Computed values

An ordered monolayer of the sulfonic acid C10H5F17O3S (R-SO3H → RSO3* + H*, R = 1H,1H,2H,2H-perfluorodecyl, H* on a surface anion) on clean (001) surface of monoclinic WO3 was studied in optB88-vdW on rev-vdW-DF2 geometries (remark: not checked against measurements; a small difference, which magnifies errors; at one density or more, protons moved, so the layer isn't quite the equation's product), where its reaction energy per added molecule (on going from 1.84 to 3.69 per nm², negative if favourable) equals -2.9 eV.

An inhibitor layer of ethanol (bound by EtOH + OH* → C2H5O* + H2O) on Cu2O(100) with 5.6 bridging OH per nm² (a model of copper's native oxide) (1.43 nm² cell) was studied in optB88-vdW//r²SCAN+rVV10 (remark: r2SCAN+rVV10 missed its lab check on layers' densities and losses), where its reaction energy per added molecule (from 4.2 to 4.9 per nm²) equals -0.22 eV and its reaction energy per added molecule (from 4.9 to 5.6 per nm²) equals -0.25 eV.

Within rev-vdW-DF2, an ordered monolayer of the silanetriol C6H8O3Si (O-H* + R-Si(OH)3 → O-Si(OH)2R* + H2O, R = phenyl) on hydroxylated α-quartz SiO2(0001) (9.7 geminal silanols/nm²) (remark: not checked against measurements; the silanes aren't cross-linked; a small difference, which magnifies errors; at one density or more, includes a rearrangement of the surface) is found to have a reaction energy per added molecule (on going from 3.25 to 4.87 per nm², negative if favourable) of -1.0 eV.

An ordered monolayer of the carboxylic acid C13H26O2 (R-COOH → RCOO* + H*, R = dodecyl, H* on a surface anion) on clean (-111) surface of monoclinic HfO2 was studied in BEEF-vdW on rev-vdW-DF2 geometries (remark: not checked against measurements; a small difference, which magnifies errors), where its reaction energy per added molecule (on going from 2.29 to 4.58 per nm², negative if favourable) equals -1.6 eV.

An inhibitor layer of benzotriazole (bound by benzotriazole → C6H4N3* + ½ H2) on bare Cu(111) (1.48 nm² cell) was studied in RPBE//r²SCAN+rVV10 (remark: r2SCAN+rVV10 missed its lab check on layers' densities and losses), where its reaction energy per added molecule (from 0 to 0.7 per nm²) equals 0.30 eV, its reaction energy per added molecule (from 0.7 to 1.3 per nm²) equals 0.36 eV, its reaction energy per added molecule (from 1.3 to 2 per nm²) equals 0.49 eV, its reaction energy per added molecule (from 2 to 2.7 per nm²) equals 0.56 eV, its reaction energy per added molecule (from 2.7 to 3.4 per nm²) equals 0.46 eV and its reaction energy per added molecule (from 3.4 to 4 per nm²) equals 0.93 eV.

An ordered monolayer of the phosphonic acid C8H19O3P (R-PO(OH)2 → RPO3H* + H*, R = octyl, H* on a surface anion) on clean (-111) surface of monoclinic ZrO2 was studied in rev-vdW-DF2 (remark: not checked against measurements; a small difference, which magnifies errors; at one density or more, a proton has passed between the heads, so the equation gives their average form; at one density or more, protons moved, so the layer isn't quite the equation's product), where its reaction energy per added molecule (on going from 2.25 to 4.51 per nm², negative if favourable) equals -2.3 eV.

Within r²SCAN+rVV10, an inhibitor layer of 1-hexyne (bound by BuCCH → C6H9* + ½ H2) on bare W(110) (1.48 nm² cell) (remark: this method missed its lab check on layers' densities and losses) is found to have a reaction energy per added molecule (from 0 to 0.7 per nm²) of -4.21 eV, a reaction energy per added molecule (from 0.7 to 1.3 per nm²) of -4.36 eV, a reaction energy per added molecule (from 1.3 to 2 per nm²) of -4.32 eV, a reaction energy per added molecule (from 2 to 2.7 per nm²) of -4.42 eV, a reaction energy per added molecule (from 2.7 to 3.4 per nm²) of -4.01 eV and a reaction energy per added molecule (from 3.4 to 4 per nm²) of -3.74 eV.

Within HSE06-D3(BJ)//r²SCAN+rVV10, an inhibitor layer of hexafluoroacetylacetone (enol) (bound by Hhfac + OH* → C5HO2F6* + H2O) on OH-terminated amorphous Al2O3 (7.2 OH nm⁻²) (1.11 nm² supercell) (remark: r2SCAN+rVV10 missed its lab check on layers' densities and losses; one patch of a glass that a learned potential made; the slab has a lower form) is found to have a reaction energy per added molecule (from 0 to 0.9 per nm²) of -0.87 eV, a reaction energy per added molecule (from 0.9 to 1.8 per nm²) of -0.93 eV, a reaction energy per added molecule (from 1.8 to 2.7 per nm²) of 0.46 eV and a reaction energy per added molecule (from 2.7 to 3.6 per nm²) of 1.99 eV.

An inhibitor layer of 1,2,4-triazole (bound by triazole → C2H2N3* + ½ H2) on bare TiN(100) (1.78 nm² cell) was studied in optB88-vdW//r²SCAN+rVV10 (remark: r2SCAN+rVV10 missed its lab check on layers' densities and losses), where its reaction energy per added molecule (from 3.9 to 4.5 per nm²) equals -1.95 eV, its reaction energy per added molecule (from 4.5 to 5 per nm²) equals -1.52 eV, its reaction energy per added molecule (from 5 to 5.6 per nm²) equals -1.37 eV and its reaction energy per added molecule (from 5.6 to 6.2 per nm²) equals 1.02 eV.

Within RPBE//r²SCAN+rVV10, an inhibitor layer of 3-hexyne (bound by hexyne → C6H9* + ½ H2) on bare Mo(110) slab (1.54 nm² supercell) (remark: r2SCAN+rVV10 missed its lab check on layers' densities and losses) is found to have a reaction energy per added molecule (from 0 to 0.7 per nm²) of -2.05 eV, a reaction energy per added molecule (from 0.7 to 1.3 per nm²) of -1.98 eV, a reaction energy per added molecule (from 1.3 to 2 per nm²) of -1.49 eV, a reaction energy per added molecule (from 2 to 2.6 per nm²) of -1.37 eV, a reaction energy per added molecule (from 2.6 to 3.3 per nm²) of 0.88 eV and a reaction energy per added molecule (from 3.3 to 3.9 per nm²) of 1.42 eV.

An ordered monolayer of the alcohol C8H18O (R-OH → RO* + H*, R = octyl, H* on a surface anion) on TiO2(101) (anatase, clean surface) was studied in optB88-vdW on rev-vdW-DF2 geometries (remark: not checked against measurements; a small difference, which magnifies errors; at one density or more, protons moved, so the layer isn't quite the equation's product), where its reaction energy per added molecule (on going from 2.58 to 3.45 per nm², negative if favourable) equals -1.6 eV and its reaction energy per added molecule (on going from 3.45 to 5.17 per nm², negative if favourable) equals -2.1 eV.

An inhibitor layer of acetone (bound by acetone → C3H5O* + ½ H2) on bare Ru(0001) (1.57 nm² cell) was studied in optB88-vdW//r²SCAN+rVV10 (remark: r2SCAN+rVV10 missed its lab check on layers' densities and losses), where its reaction energy per added molecule (from 0 to 0.6 per nm²) equals -1.02 eV, its reaction energy per added molecule (from 0.6 to 1.3 per nm²) equals -1.02 eV, its reaction energy per added molecule (from 1.3 to 1.9 per nm²) equals -0.89 eV, its reaction energy per added molecule (from 1.9 to 2.5 per nm²) equals -0.95 eV, its reaction energy per added molecule (from 2.5 to 3.8 per nm²) equals -0.87 eV and its reaction energy per added molecule (from 3.8 to 4.4 per nm²) equals -0.54 eV.

Within r²SCAN+rVV10 on rev-vdW-DF2 geometries, an ordered monolayer of the alkyne C6H10 (Si-H* + R-C≡CH → Si-CH=CHR*, R = butyl) on (111)-oriented silicon passivated with one hydrogen atom on each topmost atom (remark: not checked against measurements; a small difference, which magnifies errors) is found to have a reaction energy per added molecule (on going from 3.13 to 3.91 per nm², negative if favourable) of -2.6 eV and a reaction energy per added molecule (on going from 3.91 to 5.21 per nm², negative if favourable) of -1.5 eV.

An inhibitor layer of methanethiol (bound by MeSH + NH2* → CH3S* + NH3) on a-Si3N4 surface bearing 4.3 NH2 groups and 4.3 NH groups per nm² (1.16 nm² supercell) was studied in ωB97M-V//r²SCAN+rVV10 (remark: r2SCAN+rVV10 missed its lab check on layers' densities and losses; one patch of a glass that a learned potential made; the slab has a lower form; this layer may not form), where its reaction energy per added molecule (from 0 to 0.9 per nm²) equals -0.22 eV, its reaction energy per added molecule (from 0.9 to 1.7 per nm²) equals -0.17 eV, its reaction energy per added molecule (from 1.7 to 2.6 per nm²) equals -0.07 eV, its reaction energy per added molecule (from 2.6 to 3.4 per nm²) equals 0.05 eV and its reaction energy per added molecule (from 3.4 to 4.3 per nm²) equals 0.51 eV.

Within optB88-vdW on rev-vdW-DF2 geometries, an ordered monolayer of the carboxylic acid C13H26O2 (R-COOH → RCOO* + ½ H2, R = dodecyl) on unmodified silver (111) (remark: not checked against measurements; a small difference, which magnifies errors) is found to have a reaction energy per added molecule (on going from 3.97 to 4.63 per nm², negative if favourable) of -1.5 eV and a reaction energy per added molecule (on going from 4.63 to 5.56 per nm², negative if favourable) of -2.3 eV.